{"formula": "wurtzite AlN", "sg": "No. 186", "case": "Al vacancy paired with an Y-on-Al substitution, charge -2, spin 1/2, about Cs symmetry, nucleus: N with 3 Al at 1.86 Å, with the most spin", "xc": "HSE06", "¹⁴N Fermi contact hyperfine constant [MHz]": 25.6, "axial part b of the ¹⁴N hyperfine interaction (A∥ = a_iso + 2b) [MHz]": 36.6, "¹⁴N nuclear quadrupole coupling constant [MHz]": 5.14, "asymmetry of the EFG tensor": 0.06, "net spin within the atom's Voronoi cell [electrons]": 0.786, "s-orbital spin population in the atom's PAW sphere [electrons]": 0.019}
{"formula": "h-BN", "sg": "P63/mmc", "case": "Be on B's site next to C on B's site, at the measured lattice, charge -1, spin 1/2, about Cs symmetry, nucleus: N with 1 C at 1.36 Å, 1 B at 1.41 Å and 1 Be at 1.56 Å, 1.36 Å from the atom with the most spin", "xc": "PBEsol on HSE06 geometries", "¹⁴N Fermi contact hyperfine constant [MHz]": -5.21, "axial part b of the ¹⁴N hyperfine interaction (A∥ = a_iso + 2b) [MHz]": 1.68, "¹⁴N nuclear quadrupole coupling constant [MHz]": -2.74, "net spin within the atom's Voronoi cell [electrons]": 0.042}
{"formula": "wurtzite GaN", "sg": "No. 186", "case": "O-on-N substitution paired with a Li-on-Ga substitution, charge +1, spin 1, about C1 symmetry, nucleus: N with 3 Ga at 1.90 to 1.92 Å and 1 Li at 1.94 Å, 3.35 Å from the atom with the most spin", "xc": "DD-PBE0 on HSE06 geometries", "¹⁴N Fermi contact hyperfine constant [MHz]": 3.88, "axial part b of the ¹⁴N hyperfine interaction (A∥ = a_iso + 2b) [MHz]": 2.59, "¹⁴N nuclear quadrupole coupling constant [MHz]": -1.20, "net spin within the atom's Voronoi cell [electrons]": 0.111}